Calculations on beryllium zinc telluride (BeZnTe2) (space group #122) with HSE06 hybrid DFT yield a theoretical minimum direct band gap of 2.874 eV and a hole conductivity effective mass (directional harmonic mean) of 0.270 mₑ.

With GW (G₀W₀@HSE06), we obtain for ordered Mg0.4Zn0.4Cd0.2S0.4Te0.6 (space group #8) a theoretical band gap E_g of 2.48 eV.

Calculations on Y3Zn2Si (space group P4/mmm) (on the lattice of Y3Zn2Ga) with HSE06 hybrid DFT (remark: without LO-TO splitting) yield a highest-frequency Γ mode without LO–TO splitting of 245 cm⁻¹.

With r²SCAN+rVV10+SOC, we obtain for ordered Sn0.375Si0.625 (space group #160) (at a pressure of 8 GPa) a volume per atom of 22.9 Å3/atom.

With DFT (PBEsol), we obtain for W3Ge2Si4 (space group #21) an arithmetic mean of the Voigt and Reuss shear moduli of 138.9 GPa, an E_Hill of 343.8 GPa, an isotropic Poisson ratio (VRH) of 0.237, a v_L (polycrystal) of 6.116 km/s, a transverse acoustic velocity v_T in polycrystalline form of 3.588 km/s and a Debye temperature from elastic constants of 493.3 K.

Calculations on RbIn4I5 (space group I4/m) with DFT (PBEsol) yield a volume per atom of 41.2 Å3/atom.

With r²SCAN+D3(BJ)-ATM, we obtain for AgGaSO5 (space group #15) (cell parameters taken from AgInSO5) a theoretical minimum direct band gap of 1.906 eV.

With r2SCAN meta-GGA, we obtain for ordered ReSTe0.75Se0.25 (space group #160) ((0001)-plane biaxial strain: +0.5%) (remark: without LO-TO splitting) a highest-frequency Γ mode without LO–TO splitting of 457 cm⁻¹.

Calculations on CaSc2Pd3 (space group P4/mmm) with SevenNet-l3i5 (machine-learned potential) yield a softest optical mode frequency at q = 0 (negative if unstable) of 44.49 cm⁻¹.

With r2SCAN meta-GGA, we obtain for zirconium niobium gallium nitride (Zr3NbGa2N2) (space group #156) (remark: without LO-TO splitting) a highest-frequency Γ mode without LO–TO splitting of 524 cm⁻¹.

With r2SCAN meta-GGA, we obtain for intermetallic AgLuZn (space group #189) (remark: doubtful) an electronic DOS in a window of about ±0.2 eV centered on the Fermi energy of 0.553 states/eV per atom.

With HSE06 hybrid DFT, we obtain for ordered Mg0.8Zn0.2S (space group #87) a m_e* of 0.38 mₑ.

Calculations on intermetallic MgYScNi2 (space group #119) with AM05 (remark: doubtful: it includes the strain energy of another functional's geometry) yield a ΔE_f of -0.22 eV/atom.

Calculations on barium copper aluminum silicide (BaCuAlSi2) (space group #119) with MACE-MPA-0 (machine-learned potential) yield a ΔE_f of -0.29 eV/atom.

With SevenNet-0 (machine-learned potential), we obtain for HfTi3Ga2N2 (space group P3m1) an arithmetic mean of the Voigt and Reuss shear moduli of 53.29 GPa, an E_Hill of 143.2 GPa, an elastic tensor component C11 of 230.6 GPa, an elastic tensor component C12 of 116.8 GPa, an elastic tensor component C13 of 115.9 GPa and an elastic tensor component C33 of 216.2 GPa.

With DFT (PBEsol), we obtain for Zn3CdSTe3 (space group Cm) a ΔE_f of -0.46 eV/atom.